{"formula": "pristine NiAl(110)", "case": "surface Ni atom (bonded to 6 Al and 4 Ni, and to Si of the adsorbate; 0.1 Å below the adsorbate-free surface's top heavy atom) beside reacted trisilylamine (split into H7NSi3 (on Al and Ni) and 2 × H (on Ni)), coverage 1.08 × 10¹⁴ cm⁻²", "xc": "PBEsol ΔSCF on r2SCAN+rVV10 geometries", "remark": "its lab check passed, but had no case like this; other products may be lower", "binding energy of the Ni 2p3/2 photoemission line (zero at the Fermi level, calibrated using one measured line) [eV]": 853.24, "Ni 2p3/2 chemical shift referenced to the substrate's own Ni 2p3/2 line [eV]": 0.37}
{"formula": "clean NiSi(010) slab (Miller indices referred to the Pnma cell with b shortest)", "case": "surface Ni atom (bonded to 4 Si, and to 2 C of the adsorbate; 0.2 Å above the adsorbate-free surface's top heavy atom) beside intact adsorbed pyridine, coverage 0.89 × 10¹⁴ cm⁻²", "xc": "r2SCAN ΔSCF on r2SCAN+rVV10 geometries", "remark": "its lab check passed, but had no case like this; the thin slab distorts; the surface is metastable, as it has a lower form; its calibration, in a metal, may not carry over", "binding energy of the Ni 2p3/2 photoemission line (zero at the Fermi level, calibrated using one measured line) [eV]": 853.21}